DFT results

## dissociation of adsorbed AlH3F into AlH2F* and H* on Al-terminated Al3Ta(110)
harmonic transition-state theory on RPBE//rev-vdW-DF2 results
remark: only an estimate, as no saddle converged
log₁₀ of the forward rate constant kf (s⁻¹) at 200 °C: 13.0
log₁₀ of the forward rate constant kf (s⁻¹) at 300 °C: 13.1
log₁₀ of the forward rate constant kf (s⁻¹) at 400 °C: 13.1
log10 of the reverse rate constant in s⁻¹ at 300 °C, per site at unit coverages: 12.9

## hydroxyl-covered (0001) face of alpha-Al2O3 bearing 15.3 bridged OH groups per square nanometre, surface O atom (bonded to H and 2 Al, and to Ta of the adsorbate; donating 2 H bonds to O; level with the adsorbate-free surface's top heavy atom; O-Al 1.92 to 2.00 Å, O-adsorbate Ta 2.21 Å) beside the adsorbed product of the step O-H* + TaCl5 → O-TaCl4* + HCl, θ = 0.73 nm⁻²
r2SCAN+rVV10 results
remark: the product may have lower forms
oxygen–hydrogen bond length: 0.99 angstrom
min. donated HB length (H···O): 2.02 angstrom

## initially bare TiN(100), then modified (N replaced by O: 2.8 per nm²), recoil ejection of O from the surface, 9.485 eV O recoil perpendicular to and away from the surface, site 0.14 Å below the outermost atom, 5 O–Ti surface bonds, cell area 0.71 nm², 0 K, one run
r2SCAN molecular dynamics results
restoring force on O at 49.74 fs: 0.67 eV/Å
restoring force on O at 62.43 fs: 0.41 eV/Å

## AlMe3 adsorbed on β-Si3N4(0001) with 6.0 NH2 and 6.0 NH per nm², 0.67 intact molecules per nm²
RPBE-D3//r2SCAN+rVV10 results
remark: not checked against measurements
adsorption energy referenced to half a gas-phase Al2Me6 dimer: -0.96 eV

## Ni(CH3N(CH3)CH2C(CH3)O)/NiSi2(111) (Si-terminated)
RPBE//rev-vdW-DF2 results
remark: the same calculation in rev-vdW-DF2 missed its lab check
formation energy relative to Ni(s), CH4(g), H2O(g), NH3(g) and H2(g): 5.48 eV

## ordered Hf0.5Zr0.5O2 (space group Pc, No. 7), (N_O–F_O) defect complex, polar orthorhombic phase, Hf and Zr in alternate (001) planes, charge -2, on the O site with 2 Zr at 2.04 to 2.16 Å and 1 Hf at 2.13 Å and the O site with 2 Hf at 2.12 to 2.24 Å and 2 Zr at 2.15 to 2.26 Å, atom: Zr with 5 O at 2.11 to 2.29 Å, 1 N at 2.13 Å and 1 F at 2.23 Å, 2.1 Å from the defect
HSE06 ΔSCF on r2SCAN geometries results
remark: such values missed their lab check, which had only other elements
Zr 3d XPS chemical shift relative to the defect-free host: -1.89 eV

## bixbyite In2O3 (space group Ia-3), interstitial O next to interstitial O, in its lowest form at each charge
DFT (r2SCAN) results
remark: the pair may not be bound; not checked against measurements
relaxation volume ΔV_rel of the +2 charge state, Fermi energy at the valence band edge: 18.6 Å^3
relaxation volume for q = +2, EF at the CBM: 29.4 Å^3
lowest (most negative or least positive) strain derivative of the formation energy among defect orientations, (001) biaxial tension, charge state +2, Fermi level at the valence band maximum: -240 meV/%
biaxial strain coefficient of the defect formation energy ((001) plane, tensile positive), highest value over all orientations, charge state +2, Fermi energy at the valence-band edge: -118 meV/%
minimum ∂E_form/∂ε over orientations, uniaxial tension along [110] with lateral relaxation, charge state +2, Fermi level at Ev: -116 meV/%
max ∂E_form/∂ε for [110] uniaxial stress, tension positive, maximum taken over orientations, charge state q = +2, εF = VBM: -12 meV/%

## low-density amorphous InGaZnO4 (4.75 g/cm³), hydroxyl's O at interstitial H (charge +1)
HSE06 on r2SCAN geometries results
remark: such values missed their lab check; a learned potential made the glass; some sites aren't minima in HSE06; some sites include a lasting rearrangement of the glass
mean magnitude of the ¹⁷O quadrupolar coupling constant C_Q over 32 sites: 5.93 MHz
smallest magnitude of C_Q = e²qQ/h for ¹⁷O among 32 sites: 3.72 MHz
highest absolute value of C_Q(¹⁷O) across 32 sites: 8.00 MHz
¹⁷O C_Q magnitude std. dev. (1σ, 32 sites): 1.10 MHz
site-averaged magnitude of C_Q for ¹⁷O coordinated to 1 Ga and 1 Zn (4 sites): 6.57 MHz
size of the quadrupole coupling C_Q of ¹⁷O (mean over the 4 sites where it's bonded to 2 In): 6.79 MHz

## aqueous cleavage of the Si-H bond of Si(OH)-H on an edge of a ten-atom cage cut from silicon and capped with H, as on a (100) face (a cluster model of silicon) by HF, associative pathway, 3 additional explicit waters, etchant concentration 1 mol/L
ωB97M-V/C-PCM//B3LYP-D4 results
remark: this method missed its lab check
Gibbs free energy of the reactant complex relative to the separated reactants at 25 °C: 22.0 kJ mol⁻¹
Gibbs free energy of the first transition state (Si-F bond formation and 2 H transfers) relative to the separated reactants at 25 °C: 66.9 kJ mol⁻¹
ΔG(INT) vs. separated reactants (adduct, 25 °C): 66.6 kJ mol⁻¹
free energy of the second transition state (Si–H bond breaking and hydrogen transfer) with respect to the isolated reactants at 25 °C: 72.4 kJ mol⁻¹
ΔG(separated reactants → product complex) at 25 °C: -70.7 kJ mol⁻¹

## gas-phase reaction SnMe3(CH2SiMe3) → SnMe3 + CH2SiMe3
CCSD(T)//PBE0-D3(BJ) results
reaction enthalpy for bond cleavage at 298 K: 300.5 kJ mol⁻¹

## a-InGaZnO (In:Ga:Zn = 1:1:4), Zn atom (bonded to 4 O at 1.91 to 2.00 Å), undefected host, quenched structure no. 2
r2SCAN with semicore states results
remark: such values missed their lab check; a learned potential made the glass
⁶⁷Zn NMR quadrupolar coupling parameter C_Q: -20.0 MHz

## O diffusion along the (11-21)[1-100] symmetric tilt grain boundary in hcp Ru
RPBE results
remark: the same calculation in r2SCAN missed its lab check
relative stability of substitutional O (energy above the lowest-energy O state there): 0.00 eV
energy of the O interstitial relative to the lowest-energy O configuration there: 0.01 eV

## a-InGaZnO (In:Ga:Zn = 5:1:6), O atom (bonded to 2 In and 1 Zn at 1.94 to 2.03 Å), undefected host, quenched structure no. 4
r2SCAN with semicore states results
remark: such values missed their lab check; a learned potential made the glass
¹⁷O quadrupolar coupling constant C_Q: 5.14 MHz

## gas-phase dissociation dmae⁻ → (CH3)2NCH2CH2 + O⁻, parent molecule: 2-dimethylaminoethoxyl radical
ωB97M-V//ωB97X-D3(BJ) results
remark: not checked against measurements
dissociation energy (T = 0 K): 4.32 eV

## palladium silicide (space group P-62m, No. 189), point defect F_i, most favorable position, F 1-fold coordinated by Si, with respect to F in gaseous F2
r2SCAN+rVV10 on rescaled r2SCAN geometries results
remark: not checked against measurements
dissolution energy neglecting zero-point vibrations: -1.28 eV
heat of solution with the ZPE correction calculated in r2SCAN: -1.26 eV

## amorphous HfO2 with 6.7×10¹⁴ OH/cm², reaction O-H* + Hf(NEtMe)4 → O-Hf(NEtMe)3* + HNEtMe (Hf(NEtMe)4 = tetrakis(ethylmethylamido)hafnium) at a full inhibitor layer of (dimethylamino)trimethylsilane (bound by SiMe3(NMe2) + H* → SiC3H9* + C2H7N; 2.5 per nm²), at a gas pressure of 10 Pa, in a 1.19 nm² simulation cell
transition-state theory on HSE06-D3(BJ)//r2SCAN+rVV10 results
remark: not checked against measurements; a surface atom is drawn up, over an unknown barrier; from a constrained structure, not a true saddle; one patch of a glass that a learned potential made; the top may be a constrained point on the way into the layer; with estimated vibrations
Arrhenius Ea of the reaction from the adsorbed state at 250 °C: 1.61 eV
log10 of the surface reaction rate constant relative to the adsorbed state, k in s⁻¹, T = 250 °C: -6.1
base-10 logarithm of the reverse rate coefficient in s⁻¹ at 250 °C: 3.4
log10 γ (γ = reaction probability per collision) at 250 °C: -17.2

## clean Si(001)-(2×1) apart from the reaction site, reaction H* + H* → H2(g) (recombinative desorption) at the two atoms of one dimer (Si-H and Sn-H), slab model with a 2.36 nm² lateral cell
r2SCAN+rVV10 results
remark: the surface rearranged as it relaxed
ΔE_ZPE of activation: -0.07 eV
zero-point correction to ΔE_rxn, to the separated products: -0.13 eV

## gas-phase dissociation SiCl2(NCMe)⁺ → SiCl(NCMe) + Cl⁺, NCMe: acetonitrile
ωB97M-V//ωB97X-D3(BJ) results
remark: not checked against measurements
dissociation energy (T = 0 K): 9.66 eV

## gas-phase reaction CH3C(CH2)NH2 → CH3C(CH2)NH + H
ωB97M-V//PBE0-D3(BJ) results
reaction enthalpy at 298 K: 374.9 kJ mol⁻¹

## charge-compensated Sr-doped tetragonal Hf0.5Zr0.5O2 (P42/nmc) with Sr on 3.12% of cation sites and vacancies on 1.56% of O sites, εxx = εyy = -1% referred to the polar phase's (111) plane, this phase's own lowest-energy orientation, one SQS realization, Zr16Hf15SrO63
r2SCAN+rVV10 results
remark: the tetragonal cell is distorted, and is tetragonal only on average
Born effective charge Z* of Sr (average): 2.61 e
Born effective charge Z* of Hf (average): 5.23 e
Born effective charge Z* of Zr (average): 5.37 e
Born effective charge Z* of O (average): -2.65 e

## the gas-phase dissociative electron attachment e⁻ + MeOCH2CH2OMe → CH3OCH2CH2 + OCH3⁻, parent molecule: 1,2-dimethoxyethane
B2GP-PLYP-D3(BJ)//ωB97X-D3(BJ) results
remark: not checked against measurements
0 K thermochemical threshold energy: 2.00 eV

## gas-phase reaction WF6 + SiH(NH2)3 → WHF5 + SiF(NH2)3, second reactant: a molecular model of a hydride on nitride; surface modeled: silicon nitride
CCSD(T)//ωB97X-D3(BJ) results
remark: not checked against measurements
enthalpy of reaction at 298 K: -1.5 kJ mol⁻¹

## HfO2 with the monoclinic P21/c structure, N incorporated on 3.12% of anion sites, O-site vacancies (1.56%) providing charge compensation, constrained to polar-phase (111) (ε_biaxial = +2%), own most stable orientation, Hf32O61N2 per cell
r2SCAN+rVV10 results
remark: not checked against measurements
shortest lattice parameter of the pseudocubic cell: 4.941 angstrom
intermediate edge length of the pseudocubic cell: 5.107 angstrom
longest pseudocubic lattice parameter: 5.297 angstrom

## GaMe3 adsorbed on Si(111), with one H on each top Si atom, 0.87 intact molecules per nm²
RPA+rSE@PBEsol//r2SCAN+rVV10 results
remark: not checked against measurements
electronic adsorption energy ΔE_ads, exothermic negative: -0.37 eV

## amorphous SiC:H dielectric whose H atomic fraction is 42% (represented by Si40C44H60), reaction Si-H + H2O → Si-OH + H2 of one molecule with one Si-H bond, at one 1.49 Å bond selected for a low transition-state energy, attacked Si coordinated by H (1.49 Å) and three C (1.85, 1.93 and 1.97 Å), leaving H by 1 Si
PBE0-D3(BJ) on r2SCAN+rVV10 geometries results
remark: the glass is a bond-switching model
calculated gamma-point energy gap of the simulation cell before exposure to the molecule: 4.47 eV
calculated zone-centre energy gap of the cell before the neighbouring molecule reacts: 4.46 eV
calculated Eg(Γ) at the transition state: 4.47 eV
calculated Eg (supercell, Γ, product state): 4.47 eV

## Si–O scission (cluster: Si(CH3)2(OH)-OH, model for: low-k OSG, etchant: H3PO4, solvent: water), 3 additional explicit water molecules, 1 M etchant, direct pathway without adduct formation
LC-ωPBE-D3(BJ)/SMD//B3LYP-D4 results
remark: this method missed its lab check
Gibbs free energy of the reactant complex relative to the separated reactants at 25 °C: 12.9 kJ mol⁻¹
free-energy barrier from the separated reactants for forming one Si–O bond and cleaving another Si–O bond with 2 hydrogen transfers at 25 °C: 93.3 kJ mol⁻¹
ΔG(separated reactants → product complex) at 25 °C: 2.8 kJ mol⁻¹

## Re (single atom) / free-standing pristine 1L 1T-TiS2
HSE06+rVV10 on r2SCAN+rVV10 geometries results
remark: the same calculation in r2SCAN+rVV10 missed its lab check; a second code binds it more weakly
adsorption energy at the most stable site, relative to the isolated atom (positive = bound): 5.30 eV
transition-state energy relative to the isolated atom, for passage through the sheet: -3.68 eV

## pair of neutral N and Cd atoms in vacuum, lowest electronic state found, relative to the separated-atom limit
scalar-relativistic PBE0 results
remark: not checked against measurements
potential energy of interaction with the atoms 0.15 Å apart: 10997.5 eV
potential energy of interaction with the atoms 0.2 Å apart: 6427.1 eV
potential energy of interaction with the atoms 0.25 Å apart: 4004.8 eV
potential energy of interaction with the atoms 0.3 Å apart: 2617.1 eV
potential energy of interaction with the atoms 0.35 Å apart: 1793.3 eV
potential energy of interaction with the atoms 0.4 Å apart: 1282.1 eV

## gaseous SnMe(OMe)2, name: dimethoxo(methyl)tin
ωB97M-V//ωB97X-D3(BJ) results
Sn 5p component of the MO emptied upon vertical ionization: 34 %
O 2p component of the MO emptied upon vertical ionization: 23 %
Sn 5s component of the MO emptied upon vertical ionization: 21 %
C 2p component of the MO emptied upon vertical ionization: 12 %
portion of the vertically ionised orbital falling outside the shells occupied in the free atoms: 4 %
rms radius of the hole orbital for vertical ionization: 2.0 angstrom

## substoichiometric antipolar Pbca HfO2 missing 4.69% of its oxygen atoms, with the vacancies uncompensated, Hf32O61 supercell, zero stress
DFT (r2SCAN) results
remark: not checked against measurements
E − E_Pca2_1: -16.4 meV per formula unit

## borosilicate glass with four B to 15 Si (modelled as Si30B8O72), one H2 molecule, at one cell's bottleneck, in a ring of 8 Si, 2 B and 10 O atoms, centred 2.05 Å from the nearest atom of the undisturbed glass, closest contact H to O 2.27 Å
PBE0-D3(BJ) on r2SCAN+rVV10 geometries results
remark: not checked against measurements; the glass is a bond-switching model
ETS − E_gas for permeation (TS: highest point of the easiest path through the glass, gas: free-gas reference state): 0.40 eV
bottleneck energy of the easiest diffusion path through the glass, relative to the most stable site: 0.56 eV

## near-interfacial V_O in an amorphous HfO2/InGaZn4O7 bilayer, both layers amorphous, 0.9 Å into the amorphous InGaZn4O7 from interface 2, total charge 0, reaction: the O vacancy + H2 → 2 H on its cations
DFT (r2SCAN) results
remark: one path at one site in one model; more than one step, with one saddle converged; only H's modes are counted, with one too many at the saddle; not checked against measurements
zero-point energy contribution to the forward reaction barrier for hydrogen (¹H): -0.125 eV
change in forward barrier height due to zero-point energy, deuterated: -0.088 eV
change in reverse barrier height due to zero-point energy, H case: -0.072 eV
ZPE correction to the reverse activation energy (D): -0.051 eV
zero-point vibrational energy (ZPVE) correction to the energy of reaction, with H: -0.053 eV
ΔZPE of reaction for D: -0.038 eV